Simulation summary

1. ordered Cd₀.₂₅Zn₀.₇₅S (P3m1), ε_[11̄00] = +2.4%, uniaxial: PBE harmonic average of the effective mass of holes over crystal directions 0.482 m₀
2. ordered Mg₀.₂₅Zn₀.₇₅Cl₂ (Immm): r2SCAN harmonic average of the effective mass of holes over crystal directions 1.456 m₀
3. monoclinic HfO₂ (P2₁/c), ε_biax = +1.5% in the (001) plane, all other strains zero: PBE (remark: doubtful) harmonic average of the effective mass of holes over crystal directions 2.250 m₀
4. Li₃NbS₂Te₂ (Cmm2): PBEsol harmonic average of the effective mass of holes over crystal directions 0.724 m₀
5. InGa3Al2P6 (Cm): revTPSS harmonic average of the effective mass of holes over crystal directions 0.332 m₀
6. ZnAl2O4 spinel (Fd-3m), -3% biaxial strain in the (001) plane: PBE harmonic average of the effective mass of holes over crystal directions 1.193 m₀, strain energy 15.74 meV atom⁻¹, mean in-plane normal stress in the tension-positive convention -8.636 GPa
7. N₈SiTi₅ (F4̄3m): r2SCAN harmonic average of the effective mass of holes over crystal directions 0.684 m₀
8. lead cadmium arsenide (Pb₂CdAs₂) (Cmc2₁), sheared by +1.5% between the [100] and [001] axes: rev-vdW-DF2 harmonic average of the effective mass of holes over crystal directions 0.210 m₀